First-principles data

Formula  Case  Functional  Remark  Lowest segregation energy relative to an interstitial site in bulk CuAl₂ (negative = favored) [eV]
interstitial H at the metastable form of the Σ5 (310)[001] symmetric tilt grain boundary in θ-CuAl2  one solute atom per 0.91 nm²  GGA-PBEsol  not checked against measurements; a lower structure may exist  -0.20